## SrCaMnSeO6 [I-4]
HSE results
remark: not the ground state
magnetic moment: 0.3 μB per atom

## NbCuNi6 [Cmmm], -2% biaxial strain in the (001) plane
PET-OMAD-S (machine-learned potential) results
energy relative to the unstrained cell: 10.35 meV/atom
mean in-plane stress, positive in tension: -7.338 GPa

## AgCoP [P4/nmm]
r2SCAN+rVV10 results
formation energy: -0.2 eV per atom

## SrZnCu2As2 [P-3m1]
PET-OMat-S (machine-learned potential) results
remark: without LO-TO splitting
highest zone-center phonon: 170 cm⁻¹

## CoCuTi2 [Imm2], on the lattice of CoCuAl2
r²SCAN results
lowest optical phonon at the zone centre (negative if imaginary): 170.4 cm⁻¹

## BaSr2O3 [Cmcm]
r2SCAN+D3(BJ) results
electron effective mass: 0.74 electron masses

## Sb2OSeS [P1]
DFT-LDA results
elastic Debye temperature: 200.6 K

## BaCuSn3 [I4mm]
GGA-PBEsol results
volume: 26 Å³ per atom

## Ti6Ga2C [P4/mmm]
HSE results
remark: without LO-TO splitting
highest zone-center phonon: 722 cm⁻¹

## Ga2Al3O8 [C2/m]
GGA-PBEsol results
formation energy: -2.4 eV per atom

## SrMn2F6 [P-31m]
r2SCAN0 results
magnetic moment: 1.1 μB per atom

## BaAl3 [Pmmm]
HSE results
remark: doubtful
mean Fermi velocity: 8.624 10⁵ m/s